When a neutral Sr vacancy (10-fold site) in Ba2Sr2Pd [P4/mmm] (30-atom cell) is calculated with DFT-r2SCAN, the mean density of states in a window of roughly ±0.4 eV centred on E_F is 0.903 states/eV per atom.

When Sb at the Ge position in hexagonal Hf4GeC2Bi [No. 187] (1 in 4) is calculated with DFT-HSE06, the mean density of states in a window of roughly ±0.4 eV centred on E_F is 0.352 states/eV per atom.

We ran DFT-HSE06 on orthorhombic Rh11CdTa4 [No. 40] (far pair) and found that its mean density of states in a window of roughly ±0.4 eV centred on E_F is 0.398 states/eV per atom.

We ran DFT-PBEsol on a neutral Al vacancy defect (site 2 of 2) in orthorhombic Al2Cu5V [No. 47] (32-atom cell) and found that its mean density of states in a window of roughly ±0.4 eV centred on E_F is 0.474 states/eV per atom, its net spin magnetic moment per cell is 0.000 μ_B and its max. atomic spin moment m_s is 0.954 μ_B.

When Ta5Ru6Pt [Immm] is calculated with optB88-vdW, the mean density of states in a window of roughly ±0.4 eV centred on E_F is 0.632 states/eV per atom.

We ran optB88-vdW on orthorhombic AuPd3La2Sb4 [No. 21] and found that its mean density of states in a window of roughly ±0.4 eV centred on E_F is 0.398 states/eV per atom.

We ran HISS on a neutral O vacancy defect in tetragonal ZnLa2O2 [No. 139] (25-atom cell) and found that its mean density of states in a window of roughly ±0.4 eV centred on E_F is 0.435 states/eV per atom.

We ran GFN1-xTB (tight binding) on Sc at the Ta position in orthorhombic TaSi3C4 [No. 38] (1 in 4) and found that its mean density of states in a window of roughly ±0.4 eV centred on E_F is 0.342 states/eV per atom.

We ran DFT-HSE06 on neutral Cu on the Ir site in rhombohedral CuIrBa2 [No. 160] (28-atom cell) and found that its mean density of states in a window of roughly ±0.4 eV centred on E_F is 0.481 states/eV per atom.

We ran r²SCAN+D3(BJ) on neutral Se on the Ta site (site 3 of 3) in rhombohedral MoTa3S7Se [No. 160] (36-atom cell) and found that its mean density of states in a window of roughly ±0.4 eV centred on E_F is 0.347 states/eV per atom.

When tetragonal Ti2MnO4 [No. 141] is calculated with DFT-PBEsol, the mean density of states in a window of roughly ±0.4 eV centred on E_F is 0.535 states/eV per atom, the spin polarization around the Fermi energy is -29.73 % and the max. atomic spin moment m_s is 3.772 μ_B.

We ran r²SCAN+D3(BJ)-ATM+SOC on rhombohedral Al2TaTi4C3 [No. 160] and found that its mean density of states in a window of roughly ±0.4 eV centred on E_F is 0.323 states/eV per atom.